Task: estimate the HSE06 result for a pair made of a substitutional Hf impurity at the Si site and a substitutional S impurity at the O site in low quartz (SiO₂) (charge +1, spin 1/2, about C1 symmetry, nucleus: S with 1 Si at 2.13 Å and 1 Hf at 2.74 Å, part of the defect and with the most spin).
Answer: quadrupole coupling eQVzz/h of ³³S -39.5 MHz, field-gradient asymmetry η 0.78, net spin on the atom (in its Voronoi cell) 0.873 electrons, net s spin on the atom (in its PAW sphere) 0.017 electrons, net p spin on the atom (in its PAW sphere) 0.523 electrons and net d spin on the atom (in its PAW sphere) 0.001 electrons